Computed values

1. monoclinic CdZn4Se4Te (Cm, #8): HSE formation energy -0.79 eV/atom
2. tetragonal Ru2Al3 (I4/mmm, #139), uniaxial strain ∥ [100]: -1%: GGA-PBEsol lowest optical phonon at the zone centre (negative if imaginary) 145.5 cm⁻¹
3. L12-ordered Au3Cu, -1% isotropic strain within the (110) plane: GGA-PBEsol energy relative to the unstrained cell 1.187 meV/atom, mean in-plane stress, positive in tension -1.620 GPa
4. trigonal InGa3PSb3 (P3m1, #156), uniaxial strain ∥ [0001]: +2%: HSE12+SOC calculated band gap 0.26 eV